DFT results

amorphous SiO2 with 4.1 OH per nm², inhibitor layer of tris(dimethylamino)(methyl)silane (bound by SiMe(NMe2)3 + H* → SiC5H15N2* + C2H7N), 1.45 nm² cell, 0.7 molecules per nm²; r2SCAN+rVV10 (remark: one patch of a glass that a learned potential made; the slab has a lower form); slab HOMO energy vs. vacuum -5.49 eV; conduction band minimum of the slab relative to vacuum -1.46 eV